| Compound | Symmetry | Functional | Result |
|---|---|---|---|
| LiLuOF2 | Cmcm | HSE | mean atomic volume 11 Å³/atom |
| Os4MnVTi2 | I4/mmm, No. 139 | r²SCAN | net spin moment 0.5 μB per atom |